detailed balance with unit sticking on optB88-vdW//rev-vdW-DF2 gives Si-terminated IrSi(011) with adsorbed cyclo[C(CHCH$_3$)CHCHCHCH] (axes b < a < c) (remark: the same calculation in rev-vdW-DF2 missed its lab check on binding energies) a log₁₀ of the desorption rate coefficient in s⁻¹ at 200 °C of -3.3, a log₁₀ of the desorption rate coefficient in s⁻¹ at 300 °C of 0.7 and a log₁₀ of the desorption rate coefficient in s⁻¹ at 400 °C of 3.4.

detailed balance with unit sticking on rev-vdW-DF2 predicts that HCN on Ru(10$\bar{1}$5) (remark: this method missed its lab check on binding energies) has a log₁₀ of the desorption rate coefficient in s⁻¹ at 200 °C of -11.1, a log₁₀ of the desorption rate coefficient in s⁻¹ at 300 °C of -6.2 and a log₁₀ of the desorption rate coefficient in s⁻¹ at 400 °C of -2.7.

detailed balance with unit sticking on optB88-vdW//rev-vdW-DF2 predicts that adsorbed SiI$_4$ on Ni/Si-terminated NiSi(111) (remark: the same calculation in rev-vdW-DF2 missed its lab check on binding energies; some starts fell apart, so it may be short-lived) has a log₁₀ of the desorption rate coefficient in s⁻¹ at 200 °C of 8.0, a log₁₀ of the desorption rate coefficient in s⁻¹ at 300 °C of 9.5 and a log₁₀ of the desorption rate coefficient in s⁻¹ at 400 °C of 10.5.

detailed balance with unit sticking on r2SCAN+rVV10//rev-vdW-DF2 predicts that CH$_3$CCH on Si-terminated h-MoSi$_2$(10$\bar{1}$1) (remark: the same calculation in rev-vdW-DF2 missed its lab check on binding energies) has a log₁₀ of the desorption rate coefficient in s⁻¹ at 200 °C of -11.4, a log₁₀ of the desorption rate coefficient in s⁻¹ at 300 °C of -6.3 and a log₁₀ of the desorption rate coefficient in s⁻¹ at 400 °C of -2.7.

detailed balance with unit sticking on rev-vdW-DF2 gives RhF$_3$ adsorbed on Si-terminated MnP-type RhSi(011) (axes b < a < c) (remark: this method missed its lab check on binding energies) a log₁₀ of the desorption rate coefficient in s⁻¹ at 200 °C of -36.5, a log₁₀ of the desorption rate coefficient in s⁻¹ at 300 °C of -27.0 and a log₁₀ of the desorption rate coefficient in s⁻¹ at 400 °C of -20.4.

detailed balance with unit sticking on rev-vdW-DF2 gives Al(C$_2$H$_5$)$_2$F adsorbate on Al-terminated γ-TiAl (110) (remark: this method missed its lab check on binding energies) a log₁₀ of the desorption rate coefficient in s⁻¹ at 200 °C of 2.3, a log₁₀ of the desorption rate coefficient in s⁻¹ at 300 °C of 5.2 and a log₁₀ of the desorption rate coefficient in s⁻¹ at 400 °C of 7.1.

detailed balance with unit sticking on rev-vdW-DF2 predicts that SiHF$_3$ adsorption on Ru/Si-terminated CsCl-type RuSi(110) (remark: this method missed its lab check on binding energies; a pose with a barely broken bond is lower; some starts fell apart, so it may be short-lived) has a log₁₀ of the desorption rate coefficient in s⁻¹ at 200 °C of 13.5, a log₁₀ of the desorption rate coefficient in s⁻¹ at 300 °C of 13.7 and a log₁₀ of the desorption rate coefficient in s⁻¹ at 400 °C of 13.8.

detailed balance with unit sticking on optB88-vdW//rev-vdW-DF2 predicts that Al(N(CH3)2)2(EtCp) adsorbed on Al/Ni-terminated NiAl(110) (remark: the same calculation in rev-vdW-DF2 missed its lab check on binding energies) has a log₁₀ of the desorption rate coefficient in s⁻¹ at 200 °C of -7.0, a log₁₀ of the desorption rate coefficient in s⁻¹ at 300 °C of -2.1 and a log₁₀ of the desorption rate coefficient in s⁻¹ at 400 °C of 1.3.

detailed balance with unit sticking on rev-vdW-DF2 gives CH3CH2CH3 adsorbed on N/Ti-terminated TiN(100) (remark: this method missed its lab check on binding energies) a log₁₀ of the desorption rate coefficient in s⁻¹ at 200 °C of 12.1, a log₁₀ of the desorption rate coefficient in s⁻¹ at 300 °C of 12.6 and a log₁₀ of the desorption rate coefficient in s⁻¹ at 400 °C of 12.9.

detailed balance with unit sticking on rev-vdW-DF2 predicts that CH$_2$CHCCH on Rh(211) (remark: this method missed its lab check on binding energies) has a log₁₀ of the desorption rate coefficient in s⁻¹ at 200 °C of -22.2, a log₁₀ of the desorption rate coefficient in s⁻¹ at 300 °C of -14.9 and a log₁₀ of the desorption rate coefficient in s⁻¹ at 400 °C of -9.9.

detailed balance with unit sticking on r2SCAN+rVV10//rev-vdW-DF2 predicts that SiCl$_2$I$_2$ on the Si-terminated (111) surface of C54-phase TiSi$_2$ (remark: the same calculation in rev-vdW-DF2 missed its lab check on binding energies) has a log₁₀ of the desorption rate coefficient in s⁻¹ at 200 °C of 11.6, a log₁₀ of the desorption rate coefficient in s⁻¹ at 300 °C of 12.5 and a log₁₀ of the desorption rate coefficient in s⁻¹ at 400 °C of 13.1.

detailed balance with unit sticking on rev-vdW-DF2 predicts that AlH2Cp adsorbed on Al-terminated θ-CuAl2(001) (remark: this method missed its lab check on binding energies) has a log₁₀ of the desorption rate coefficient in s⁻¹ at 200 °C of -0.5, a log₁₀ of the desorption rate coefficient in s⁻¹ at 300 °C of 2.6 and a log₁₀ of the desorption rate coefficient in s⁻¹ at 400 °C of 4.7.

detailed balance with unit sticking on r2SCAN+rVV10//rev-vdW-DF2 predicts that CH$_3$OH adsorbed on the (10$\bar{1}$2) facet of NbSi$_2$ with Si as the terminating layer (remark: the same calculation in rev-vdW-DF2 missed its lab check on binding energies) has a log₁₀ of the desorption rate coefficient in s⁻¹ at 200 °C of 9.6, a log₁₀ of the desorption rate coefficient in s⁻¹ at 300 °C of 10.6 and a log₁₀ of the desorption rate coefficient in s⁻¹ at 400 °C of 11.4.

detailed balance with unit sticking on r2SCAN+rVV10//rev-vdW-DF2 gives AlHCl$_2$ on Mo(110) (remark: the same calculation in rev-vdW-DF2 missed its lab check on binding energies; some starts fell apart, so it may be short-lived) a log₁₀ of the desorption rate coefficient in s⁻¹ at 200 °C of -13.8, a log₁₀ of the desorption rate coefficient in s⁻¹ at 300 °C of -8.5 and a log₁₀ of the desorption rate coefficient in s⁻¹ at 400 °C of -4.9.

detailed balance with unit sticking on r2SCAN+rVV10//rev-vdW-DF2 gives I adatom on Si-terminated TaSi$_2$(10$\bar{1}$2) (remark: the same calculation in rev-vdW-DF2 missed its lab check on binding energies; the surface itself rearranges) a log₁₀ of the desorption rate coefficient in s⁻¹ at 200 °C of -15.3, a log₁₀ of the desorption rate coefficient in s⁻¹ at 300 °C of -10.1 and a log₁₀ of the desorption rate coefficient in s⁻¹ at 400 °C of -6.5.

detailed balance with unit sticking on rev-vdW-DF2 gives cyclo[CH$_2$CH$_2$CH$_2$CH$_2$CH$_2$CH$_2$]* on W(110) (remark: this method missed its lab check on binding energies) a log₁₀ of the desorption rate coefficient in s⁻¹ at 200 °C of 8.5, a log₁₀ of the desorption rate coefficient in s⁻¹ at 300 °C of 9.7 and a log₁₀ of the desorption rate coefficient in s⁻¹ at 400 °C of 10.4.